First-principles data

MoReS4 in Pc, sheet, 1 monolayer
functional: r2SCAN
remark: doubtful: it includes the strain energy of another functional's geometry
heat of formation: -0.65 eV/atom

Ti3NiAl6 in Amm2
functional: AM05
remark: doubtful: it includes the strain energy of another functional's geometry
heat of formation: -0.32 eV/atom

CaPdPtGe2 in P4/nmm
functional: r2SCAN
heat of formation: -0.80 eV/atom

Ba4Bi2S in I4/mmm
functional: LDA
heat of formation: -1.25 eV/atom